Computed values

Hf₃Zr₄CN₆ in P1, neutral Zr-site vacancy (site 1 of 4), cell size N_atoms = 28 by r2SCAN -> density of electronic states g(E) within roughly 0.4 eV on either side of the Fermi level 0.247 states/eV per atom
IrIn₆ in P4/mmm, Cd-on-In substitution (site 1 of 3), site fraction 1/24 by HSE06 -> density of electronic states g(E) within roughly 0.4 eV on either side of the Fermi level 0.362 states/eV per atom